Calculated properties

Formula; Space group; Case; Functional; Remark; Result
Hf3Ti3C2N4; P4mm, tetragonal; -; HSE12s; -; D(E) averaged from about 0.4 eV below to about 0.4 eV above EF 0.228 states/eV per atom
Ag2HgGeTe3S; P1; -; DFT-HSE06; doubtful: it includes the strain energy of another functional's geometry; mixing enthalpy with respect to I-4 Ag2HgGeTe4 and I-4 Ag2HgGeS4 17.12 meV atom⁻¹
V5Co8; R-3m, rhombohedral; -; DFT-r2SCAN; doubtful; magnetic moment 0.7 μB per atom
La2HfRuAs2O2; P-4m2; -; r2SCAN+rVV10; -; D(E) averaged from about 0.4 eV below to about 0.4 eV above EF 0.257 states/eV per atom
CaZrF6; Cmme; neutral Ca-on-Zr antisite, 32-atom cell; WC; doubtful: the cell's symmetry or starting geometry may have kept it from a lower structure; maximum atom-resolved spin moment 0.257 Bohr magnetons
Ga3PAs2; C2221, orthorhombic; -; DFT-r2SCAN; -; volume 22 Å³/atom
WMo2Ge3Si3; Cm, monoclinic; -; HSE12s; -; D(E) averaged from about 0.4 eV below to about 0.4 eV above EF 0.079 states/eV per atom
La2ZrO5; Cmcm, orthorhombic; Ca_La defect, 1 out of 8; DFT-r2SCAN; -; substitution energy E_sub 3.7 eV
Au4Ga3Sn3; P3m1, trigonal; V_Au^0 defect (site 4 of 4), 40-atom host supercell, chemical potentials taken from the elemental phases; DFT (LDA); doubtful: it includes the strain energy of another functional's geometry; formation enthalpy 1.0 eV
Pd3Ni3Ge2Si; P-62m, hexagonal; (10-10) slab, 5.4 Å thick; SevenNet-0 (machine-learned potential); -; surface energy σ 1.3 J m-2
Ba5ZnCd5; Amm2; -; HSEsol+SOC; doubtful: it includes the strain energy of another functional's geometry; mixing enthalpy with respect to P-6m2 Ba5Zn6 and P-6m2 Ba5Cd6 2.836 meV atom⁻¹
V2IrC; P63/mmc; (11-20) surface, 4.2 Å film; DFT-r2SCAN; -; D(E) averaged from about 0.2 eV below to about 0.2 eV above EF 0.833 states/eV per atom
Mg3Ga; Pm-3m, cubic; (111) slab, 12.5 Å thick; DFT-HSE06; doubtful: it includes the strain energy of another functional's geometry; surface energy σ 0.6 J m-2
GaAlSeS; P-3m1, trigonal; Ga_Al^0 defect, 32-atom supercell; r2SCAN+D3(BJ); -; "computed largest spacing between adjacent energy levels near the Fermi level 1.565 eV; computed energy gap between occupied and unoccupied states 1.565 eV"
NaHClBr; Cm, monoclinic; (010) slab, 8.8 Å thick; PET-OMAD-S (machine-learned potential); -; surface energy σ 0.1 J m-2
vysotskite (PdS); -; Zr_Pd defect (site 3 of 3), 1 out of 16; DFT-HSE06; doubtful: it includes the strain energy of another functional's geometry; substitution energy E_sub -1.6 eV
CsCl-type PdIn; -; Fe_Pd defect, dopant: Fe, 6.25%; DFT-HSE06; -; "D(E) averaged from about 0.4 eV below to about 0.4 eV above EF 0.284 states/eV per atom; spin polarisation near the Fermi level -2.21 %; maximum atom-resolved spin moment 2.982 Bohr magnetons"
Mg3Zn5O8; R3m, rhombohedral; V_O^0 defect (site 3 of 8), 48-atom host supercell, chemical potentials taken from the elemental phases; MACE-MPA-0 (machine-learned potential); -; formation enthalpy 6.7 eV
Sc3Co2Si4; C2/m, monoclinic; (010) slab, 3.9 Å thick; DFT (LDA); -; computed VBM–CBM gap 0.0 eV
Ag2Cu3Al; P2/m; (110) surface, 9.4 Å film; DFT-HSE06; -; WF 4.4 eV
CdGaAsS; R3m, rhombohedral; -; DFT-r2SCAN; -; me* 0.07 m_e
TiMo3Te8; Cm, monoclinic; -; rVV10; -; D(E) averaged from about 0.4 eV below to about 0.4 eV above EF 0.486 states/eV per atom
MgPb2SSe2; Imm2, orthorhombic; (010) slab, 5.9 Å thick; DFT-PBEsol; -; ionization potential 4.3 eV
Ga2AlN2P; Imm2; -; DFT-HSE06; -; computed VBM–CBM gap 1.0 eV
In2SbSe; P4/mmm; (110) surface, 14.8 Å film; DFT-r2SCAN; -; D(E) averaged from about 0.2 eV below to about 0.2 eV above EF 0.260 states/eV per atom
monoclinic InTaO4; -; Pt_In defect, dopant: Pt, 12.5%; BEEF-vdW; -; "net spin magnetisation per cell 0.999 Bohr magnetons; maximum atom-resolved spin moment 0.590 Bohr magnetons"
Sr2TiAlO6; Fm-3m, cubic; V_Ti^0 defect, 40-atom host supercell, chemical potentials taken from the elemental phases; DFT-r2SCAN; -; formation enthalpy 17.8 eV
Sn4GeS4Se6; P3m1, trigonal; In_Sn defect (site 2 of 4), 1 out of 12; r2SCAN+D3(BJ); -; substitution energy E_sub 0.4 eV
MoPt5Cu4; P4/mmm; (110) surface, 7.8 Å film; vdW-DF-cx; doubtful: it includes the strain energy of another functional's geometry; surface energy σ 2.6 J m-2
Mg3InLa2PtLi; Cm, monoclinic; -; DFT-PBEsol; -; D(E) averaged from about 0.4 eV below to about 0.4 eV above EF 0.649 states/eV per atom
HfPtAl; P-62c, hexagonal; V_Pt^0 defect (10-fold site), 36-atom host supercell, chemical potentials taken from the elemental phases; DFT-PBEsol; -; formation enthalpy 4.2 eV
4Ha-NbSe2; -; Rh_Nb defect (site 2 of 3), 1 out of 12; GFN1-xTB (tight binding); -; D(E) averaged from about 0.4 eV below to about 0.4 eV above EF 0.905 states/eV per atom